Simulation summary

Formula, Space group, System, Functional, Remark, Result
reaction Al(Me-amd)Cl2* → Al(Me-amd)Cl* + Cl* on Al/Cu-terminated θ-CuAl2(101), -, "Me-amd: N,N'-dimethylacetamidinate", rev-vdW-DF2, this method missed its lab check; an earlier saddle may be higher; no saddle was found on the path, "barrier along the proposed path, relative to the adsorbed reactant 0.08 eV; energy of the highest point on the proposed path relative to the gas-phase reactant -1.45 eV"
3C-SiC, F4̄3m, "chlorine dopant on a carbon site (Cl_C), spin magnetic moments of 1 and 0 μB in charge states +2 and +1, respectively", HSE06, "such barriers missed their lab check, and real ones can be far lower", "classical electron capture barrier at charge +2 from the configuration coordinate diagram 0.26 eV; Eb (Marcus), electron capture, q = +2 0.24 eV"
α-cristobalite SiO₂(101) surface with 4.9 single silanol groups per nm², -, "surface O atom (bonded to Si, and to Cr of the adsorbate; 0.1 Å above the adsorbate-free surface's top heavy atom) beside the adsorbed product of the step O-CrO2Cl* + H2O → O-CrO2(OH)* + HCl (earlier: CrO2Cl2 binds at O-H and loses Cl as HCl), surface concentration Γ = 0.61 nm⁻²", HSE06 ΔSCF on r2SCAN+rVV10 geometries, "its lab check passed, but had no case like this; the product may have lower forms", "O 1s core-level binding energy (CLBE, from the surface's pre-adsorption vacuum level, aligned to one measured peak) 537.62 eV; O 1s relative binding energy (substrate line set to zero) -0.34 eV"
ZB InP, -, "carbon–phosphorus defect pair (C_P–P_In), charge 0, spin 1/2, about Cs symmetry, nucleus: C with 1 P at 1.79 Å and 3 In at 2.32 to 2.35 Å, part of the defect, 3.82 Å from the atom with the most spin", PBEsol on HSE06 geometries, -, isotropic HFCC for ¹³C 68.9 MHz; axial component b of the carbon-13 hyperfine tensor (A∥ = a + 2b) 3.82 MHz; N↑ − N↓ in the atom's Voronoi cell 0.052 electrons
c-BN, -, "manganese dopant on a boron site (Mn_B), spin magnetic moments of 2 and 1 μB in charge states +2 and +1, respectively", DD-r2SCAN, such values missed their lab check, "vertical transition energy for radiative electron capture, initial charge state +2 5.53 eV; vertical photoionisation energy for electron release from charge state +1 6.24 eV; vertical luminescence energy for valence-band hole capture, initial defect charge +1 0.43 eV; vertical photoionisation energy for hole release from charge state +2 1.15 eV"
bixbyite In₂O₃, -, "zirconium–fluorine defect pair (Zr_In–Fᵢ), charge 0, on the In site with 6 O at 2.13 to 2.23 Å, atom: F with 1 Zr at 2.12 Å, 3 In at 2.21 to 2.73 Å and 6 O at 2.36 to 2.68 Å, part of the defect", r2SCAN ΔSCF, "such values missed their lab check, which had only other elements", F 1s core-level binding energy shift relative to substitutional F on the O site in charge state +1 -1.26 eV; F 1s initial-state CLS vs. F_O (q = +1) -1.46 eV; final-state contribution to the F 1s core-level shift relative to F on the O site in charge state +1 0.20 eV
a-In-Zn-O (cation ratio In:Zn = 1:1), -, "O atom (neighbours In at 2.05 Å (which has 5 O), In at 2.09 Å (5 O), In at 2.21 Å (6 O)), melt-quench model no. 7, without defects, 1 eV smearing, energy calibration from the experimental ZnO peak position", r2SCAN with half a core hole, such values missed their lab check; a learned potential made the glass, "oxygen K-edge XAS onset (0.25 Mb cross-section threshold) 530.73 eV; O K-edge XAS centroid (528–548 eV) 538.26 eV; X-ray absorption peak energy Ep (O K edge, 1st of 4 peaks) 533.6 eV; photon energy of O K-edge absorption peak 2 of 4 536.6 eV; energy of the 3rd of 4 absorption maxima at the oxygen K edge 538.5 eV; O K-edge XAS peak position (4th of 4 peaks) 545.1 eV"
a-In-Zn-O (cation ratio In:Zn = 1:2), -, "Zn atom (bonded to 4 O at 1.92 to 2.00 Å) (the higher in coupling of 2 such), defect-free, melt-quenched sample 3", LAK on r2SCAN geometries, such values missed their lab check; a learned potential made the glass, QCC C_Q for Zn-67 13.5 MHz
"HNMe2 adsorbed on Ge(100)-(2×1), with one SH and one H on each dimer, and every SH on the same side of the row", -, "coverage 0.78 per nm², intact", r2SCAN+rVV10, "at best metastable, as a reacted form is lower in r2SCAN+rVV10", closest-contact distance between adsorbate N and surface H atoms not bonded to each other 2.45 angstrom
"Si(100)-(2×1), with one OH and one H on each dimer, and every OH on the same side of the row", -, "Hf atom (bonded to 4 N, and to O of the surface) of intact adsorbed Hf(NEtMe)4, coverage 0.42 per nm²", r2SCAN+rVV10, "the surface is metastable, as it has a lower form; at best metastable, as a reacted form is lower", shortest Hf-N bond distance 2.02 angstrom; max. Hf-N bond distance 2.12 angstrom; adsorbate–substrate bond distance d(Hf–O) 2.55 angstrom; height above the topmost non-hydrogen atom of the adsorbate-free surface 2.6 angstrom
argutite (GeO₂), -, "silver dopant on a germanium site (Ag_Ge), charge 0, spin 1/2, about D2h symmetry, nucleus: O with 2 Ge at 1.82 Å and 1 Ag at 2.05 Å, 2.05 Å from the atom with the most spin, mean of 2 alike", r2SCAN on HSE06 geometries, -, oxygen-17 quadrupole coupling constant (QCC) 8.34 MHz; N↑ − N↓ in the atom's Voronoi cell 0.173 electrons
the aqueous cleavage of the Si-Si bond of SiH(OSiH3)2-SiH3 (a cluster model of silicon's native oxide) by NH2O⁻, -, "3 further explicit waters, etchant at 1 mol/L, associative path", r2SCAN-D4/SMD//B3LYP-D4, this method missed its lab check, "relative Gibbs energy of the pre-reactive complex (25 °C, separated reactants as zero) 26.6 kJ/mol; G_rel of the 1st intermediate (adduct, T = 25 °C, referenced to separated reactants) -17.6 kJ/mol; G_rel of the second TS (Si–Si bond rupture, 25 °C, zero at the isolated reactants) 13.3 kJ/mol; Gibbs free energy change at 25 °C from the separated reactants to the second intermediate, with the bond broken and a new group bonded to the central atom 0.4 kJ/mol; relative Gibbs energy of the third transition state (hydrogen transfer, 25 °C, separated reactants = 0) 7.9 kJ/mol; ΔGPC relative to isolated reactants (T = 25 °C) -113.9 kJ/mol"
a-In-Zn-O (cation ratio In:Zn = 2:1), -, "Zn atom (bonded to 5 O; 3.94 Å from the defect) at an O vacancy with one H 4.4 Å away (charge -1; as H on metal; the missing O was bonded to 2 In and 2 Zn; the metals nearest to the vacant site are In at 1.8 Å, In at 2.0 Å, Zn at 2.2 Å, Zn at 3.2 Å and In at 3.5 Å)", r2SCAN, "such values missed their lab check; a learned potential made the glass; the structure isn't a minimum in HSE06; it may ionize in a larger cell; metals trap two of the electrons, and in HSE06 such forms are almost never as stable as charge +1", QCC C_Q for Zn-67 -19.7 MHz; quadrupolar asymmetry parameter ηQ 0.11
polar orthorhombic (Pca21) HfO2 with Y on 6.25% of the cation sites and Mo on 3.12% of the cation sites, -, "stress-free, one quasi-random Hf29Y2MoO64 cell, uniform polarization reversal through the tetragonal structure", HSE06 on r2SCAN+rVV10 geometries, not checked against measurements, polarisation switching barrier 50.2 meV per formula unit
an O vacancy with added 2 H near the interface of Al2O3 on 4H-SiC(0001), -, "0.8 Å into the amorphous Al2O3 from interface 1, the Si face, (0001), of 4H-SiC against Al2O3", HSE06, one site in one model; the passivant doesn't stay bonded at the defect, "net spin magnetic moment in charge state +3 1 μ_B; largest local magnetic moment by Hirshfeld analysis, on Si, charge state +3 0.48 μ_B"
amorphous In-Ga oxide (In:Ga = 1:1), -, "In atom (bonded to 5 O at 2.12 to 2.26 Å), defect-free, quenched sample 5", LAK on r2SCAN geometries, "such values missed their lab check, which had only other elements; a learned potential made the glass; the sign means little, as η is near 1", ¹¹⁵In quadrupolar coupling constant C_Q -242 MHz
bare Ag(111) surface, -, "reaction CoCp(CO)2 → Co(C5H5)(CO)* + CO* (dissociative adsorption), 1.15 nm² surface cell", r2SCAN+rVV10, not checked against measurements, "pre-reaction adsorption energy, negative when bound -0.79 eV; reaction energy with the separated reactants as the zero of energy, to the product -0.20 eV; product energy referenced to the separated reactants, at the energetically preferred site found -0.29 eV"
a shorted capacitor of polar (Pca21) HfO2 (001) between Ti-ended TiN(111) electrodes, -, "8 cation planes thick, rock-salt TiN strained to fit the film, abrupt single-domain model, polarization counted from cubic fluorite, with 1/2 O removed and 1/2 N added for each outermost cation at its top interface, polarized away from the top interface", spin-polarized r2SCAN+rVV10 on geometries relaxed without spin, not checked against measurements; includes any change in the interface's reconstruction, "energy change from the stoichiometric interface (relative to O2 and N2 at 0 K, uncorrected) 1.94 eV per O replaced"
MoOCl₄* → MoOCl₃* + Cl* over Si-terminated tetragonal MoSi₂(112) in the presence of 6.5 CH₃ per nm², -, surface cell area 1.24 nm², r2SCAN+rVV10//rev-vdW-DF2, "the same calculation in rev-vdW-DF2 missed its lab check on clean surfaces' barriers; the layer has a lower arrangement that the search missed; the barrier may be too high, as the path starts above the reactants' lowest state; the surface itself rearranges; the layer rearranges into a higher form than its reference, and a lower one may exist; may include a further rebuilding of the surface", "transition-state destabilisation relative to the clean surface, both energies referenced to the gas (positive = less stable) 1.93 eV"
gas-phase dissociative ionization e⁻ + YCl2(OSiMe3) → YCl2⁺ + OSiMe3 + 2 e⁻, -, -, ωB97M-V//ωB97X-D3(BJ), not checked against measurements, thermodynamic threshold (T = 0 K) 12.40 eV
β-Si₃N₄(0001) terminated with 6.0 NH₂ and 6.0 NH groups per nm², -, "reaction N-H* + ZnMe2 → N-ZnMe* + CH4 (first ligand exchange), 1.50 nm² supercell", r2SCAN+rVV10, -, d(Zn–N) of the new bond in the product 1.82 angstrom
amorphous phase of In-Ga-Zn-O with 2:3:1 cation stoichiometry, -, "In atom (bonded to 6 O at 2.14 to 2.56 Å), defect-free, melt-quenched sample 5", LAK on r2SCAN geometries, "such values missed their lab check, which had only other elements; a learned potential made the glass", ¹¹⁵In quadrupolar coupling constant C_Q 260 MHz
Zr at the coincidence interface of Rh(111) with Ta-terminated WC-type TaN(0001), -, "one solute atom per 1.00 nm², matched at 16:13 surface cells, rotated by 13.9°, TaN strained by 1.5% and 1.5%", r2SCAN, "not checked against measurements; an idealized interface, with no sites tried inside the TaN; the host has moments that may be an artifact; the conductor would break within itself first", "free-surface segregation energy of a substitutional solute in bulk rhodium, segregated to the TaN fracture surface (negative if bound) 1.99 eV"
gas-phase oxidative addition Rh(C2H4)Cp + PH3 → RhH(C2H4)(PH2)Cp, -, -, CCSD(T)//ωB97X-D3(BJ), the same calculation in ωB97M-V missed its lab check on transition metals' reaction enthalpies, ΔH of reaction at 298 K -137.3 kJ/mol
cassiterite (SnO₂), -, "iridium dopant on a tin site (Ir_Sn), spin magnetic moments of 1 and 2 μB in charge states +2 and +1, respectively", DD-r2SCAN + one-dimensional multiphonon theory with HSE06 coupling, "depends on where the coupling is taken; such values missed their lab check badly, and real capture can be far faster", "direct nonradiative multiphonon hole capture cross section at T = 300 K, initial charge state +1 9.9e-20 cm²"
"lone Ca atom on a free-standing 1H-MoS₂ sheet, one layer thick, with Re substituting for one Mo", -, -, r2SCAN+rVV10, not checked against measurements, through-sheet diffusion barrier from where the atom lands 5.77 eV
a-Ga-Zn-O (cation ratio Ga:Zn = 2:1), -, "O atom (bonded to 2 Ga; 3.20 Å from the defect) at an O vacancy holding one H (charge +1; as H on metal; the missing O was bonded to 3 Ga; nearest metals Ga at 1.8 Å, Ga at 1.9 Å, Ga at 2.9 Å, Ga at 3.5 Å and Zn at 3.5 Å)", r2SCAN, "not checked against measurements; a learned potential made the glass; without the cell's charged background, about 0.2 eV higher per unit of positive charge; with the core hole its sign may differ", "initial-state O 1s binding energy relative to the average for oxygen in the defect-free film -0.09 eV; O 1s binding energy shift in the initial-state approximation, relative to the same atom without the defect 0.28 eV"
ZrO₂ in the tetragonal P42/nmc phase with 6.25% tin substitution on the cation sublattice, -, "Zr₃₀Sn₂O₆₄ SQS supercell, one configuration, matched to the polar phase's (111) plane at 0% biaxial strain, own lowest-energy orientation", r2SCAN+rVV10, this method missed its lab check, "⟨ε^S⟩, static relative permittivity 52.6; strain-clamped static relative permittivity normal to the film, c axis at about 55° to the normal 55.6; lowest principal static dielectric constant at constant strain 18.6; middle principal static relative permittivity at fixed strain 63.8; largest principal static εr at constant strain 75.4"
"(0001) surface of fluorinated α-Al₂O₃, 15.3 F atoms/nm²", -, "ligand transfer F* + CH3COCl → Cl* + CH3COF, which hands Cl to a top Al atom (originally bonded to 3 O and 3 F), 1.37 nm² surface cell", r2SCAN+rVV10, a surface atom is also pulled from its site; the product has a lower form, bond length of the newly formed Cl–Al bond in the product state 2.05 angstrom
excess boron atom in a-WN, -, "single cell, most stable site, W neighbors at 2.05, 2.13, 2.29, 2.30, 2.38, 2.52 Å", r2SCAN, "a most stable site has a host atom moved to another place, and a lower one may have been missed; a learned potential made the glass", "lowest of the three normal-mode frequencies of boron in a rigid host 346 cm-1; partial-Hessian vibrational frequency (only the B atom displaced, middle of three modes) 602 cm-1; highest of the three B vibrational frequencies with host atoms fixed 846 cm-1"
reaction H₂* + Cl* → HCl* + H* on Al/Rh-terminated RhAl(110) precovered with 6.9 Cl per nm², -, surface cell area 1.01 nm², harmonic transition-state theory on rev-vdW-DF2, this method missed its lab check on clean surfaces' barriers; an adsorbed state may be short-lived, "log10 of the site-normalized backward rate constant in s⁻¹ at unit coverages, 300 °C 9.6"
"chlorinated monoclinic HfO2(-111), with 9.2 Cl per nm²", -, "ligand transfer Cl* + HCOOH → HCOO* + HCl, which hands HCOO to a top Hf atom (originally bonded to 4 O and 3 Cl), 1.31 nm² cell", ωB97M-V//r2SCAN+rVV10, not checked against measurements; a far lower form of the product probably exists; includes the strain of a crowded layer; the product has a lower form, ΔE_rxn (separated reactants → separated products) 0.19 eV